- ruthenium germanide Ru2Ge3 (space group P-4c2), at the r2SCAN geometry: mBJ calculated E_gap 0.29 eV; vs measured: band gap = 0.34 eV (high-temperature, thermal gap)
- LaV2Al20 intermetallic (space group Fd-3m): AM05 formation energy -0.21 eV per atom